Simulation summary

r²SCAN+rVV10 run on ScNiZn (Pnma), (210) surface, no spin finished: workfunction = 4.03 eV
r²SCAN+rVV10 run on Nb1 Si1(111) slab (Cmcm) finished: workfunction = 4.52 eV
r2SCAN meta-GGA run on YFeSi2 (P21/m), (111) surface finished: workfunction = 4.11 eV
r2SCAN meta-GGA run on C1 Ti2 Tl1(10-10) slab (P63/mmc) finished: workfunction = 3.99 eV